DFT results

Compound; Space group; Case; Method; Remark; Lattice thermal conductivity perpendicular to the c axis at 300 K [W/(m K)]; Phonon thermal conductivity parallel to the c-axis at T = 300 K [W/(m K)]
4H-SiC; P63mc; V on C's site, 4H polytype, quasi-cubic (k) C site, neutral, 3 unpaired electrons, V relaxed off the site, like an interstitial beside a vacancy, 1e20 defects/cm³; r2SCAN + T-matrix and Boltzmann transport; "this method missed its lab check; leaves out scattering by the defect's spin or reorientation"; 174; 162